Calculated properties

DFT (PBE) run on MnFe4Pt2Ni3 (Pm), -1% uniaxial strain along [010] finished: density of states within about 0.2 eV of the Fermi level = 0.717 states/eV per atom, spin polarisation near the Fermi level = -40.05 %, largest spin moment on one atom = 3.316 μB, energy relative to the unstrained cell = 0.958 meV/atom, uniaxial stress, positive in tension = -2.315 GPa
DFT-LDA run on rhombohedral ZrBeCTe (R3m) finished: density of states within about 0.2 eV of the Fermi level = 0.707 states/eV per atom, mean Fermi velocity = 3.713 10⁵ m/s
DFT (r2SCAN) run on tetragonal Pd2BaSb2 (P4/mmm), in the unit cell of BaPd2As2 finished: density of states within about 0.2 eV of the Fermi level = 0.273 states/eV per atom
DFT (PBE) run on hcp copper, biaxially strained by +0.8% in the (0001) plane finished: density of states within about 0.2 eV of the Fermi level = 0.336 states/eV per atom, mean Fermi velocity = 9.796 10⁵ m/s, energy relative to the unstrained cell = 1.212 meV/atom, mean in-plane stress, positive in tension = 2.121 GPa